Computed values

Calculations on RbCrVCl6 (P312) with r2SCAN yield an a of 6.276 angstrom, a unit-cell edge length c of 7.435 angstrom, a density ρ of 2.626 g/cc, a mean nearest-neighbour distance of 2.486 angstrom and a shortest interatomic distance d_min of 2.376 angstrom. Calculations on VPd (P4/nmm) with PBEsol yield a density of states N(E) averaged over approximately E_F ± 0.4 eV of 1.010 states/eV per atom. With HSE06, we obtain for Zn2SiO4 (R-3) a calculated widest gap in the density of states around E_F of 4.833 eV and a calculated HOMO-LUMO gap of 4.833 eV. In experiments on it, the band gap is 5.4 eV (willemite). With LDA, we obtain for Ge substituting for B in Al2BP2As (I-4m2) (1 in 5) (remark: doubtful) a total spin magnetic moment of the cell of 0.100 μB and a maximum local spin moment of 0.013 μB. With r2SCAN, we obtain for Cr substituting for Fe in a sheet of Fe2Ga2S5 (1 in 8) (remark: not the ground state; doubtful) a work function of 4.24 eV. Calculations on Ga substituting for Zn in ZnMn2Te4 (I41/amd) (1 in 4) with PBEsol yield a density of states N(E) averaged over approximately E_F ± 0.4 eV of 0.665 states/eV per atom, a spin polarization P close to the Fermi level of -3.59 %, a total spin magnetic moment of the cell of 30.05 μB and a maximum local spin moment of 3.701 μB. With DSH, we obtain for an In_Si center (site 1 of 2) in delta′-strontium metasilicate (P21/c) (1/8 substitution) a calculated HOMO-LUMO gap of 5.266 eV, a total spin magnetic moment of the cell of 1 μB and a maximum local spin moment of 0.900 μB. With PBEsol, we obtain for the (110) face of Ag2SiAs2 (I-42d) (film thickness 9.6 Å) an ionisation energy of 5.06 eV. With OFR2, we obtain for Hf2ZrTaS8 (C2/m) a density of states N(E) averaged over approximately E_F ± 0.4 eV of 0.315 states/eV per atom. With TASK, we obtain for the (100) face of ordered Rb0.5Li0.5Br (P4/nmm) (film thickness 10.0 Å) an ionisation energy of 6.64 eV. Calculations on a neutral Vac_Nb center in ordered Ta0.75Nb0.25P (Imm2) (32-atom simulation cell) with rMS-RPBEl yield a density of states N(E) averaged over approximately E_F ± 0.4 eV of 0.356 states/eV per atom. With HSE06, we obtain for MgCd2ZnTe3S (Cm) a calculated E_g of 1.82 eV.